{"formula": "intermetallic Mg4CuIn", "sg": "C2/c", "xc": "PBEsol", "volume per atom [Å^3/atom]": 20}
{"formula": "intermetallic AgInSn2", "sg": "P4/mmm", "xc": "OFR2", "remark": "doubtful: it includes the strain energy of another functional's geometry", "E_form [eV per atom]": 0.1}